DFT results

With MS0, we obtain for barium gallium aluminum silicide (Ba₄Ga₄Al₃Si) (space group I4̄2m) (remark: doubtful: it includes the strain energy of another functional's geometry) a mixing energy relative to BaGaAl and BaGaSi in the P4/nmm structure of 16.85 meV atom⁻¹.